Simulation summary

Br2Cs2I2Mg (I4/mmm); vdW-DF-C09; m_e* 0.38 m0
MgS2SeZn2 (P3m1); WC; m_e* 0.15 m0
HfTi3Si2C6 (P3m1); r²SCAN; m_e* 0.74 m0
FSiSr (R-3m); mBJ; m_e* 0.34 m0
Ca5MgSe6 (Cm); rMS-RPBEl; m_e* 0.33 m0
Al3As7Ga4 (R3m); r²SCAN; m_e* 0.09 m0
Br3ClPdTl2 (Amm2); r2SCAN+SOC; m_e* 0.75 m0
HfZrPtSe3STe2 (Cm); vdW-DF (remark: doubtful: the gap is so narrow that the bands may be inverted); m_e* 1.94 m0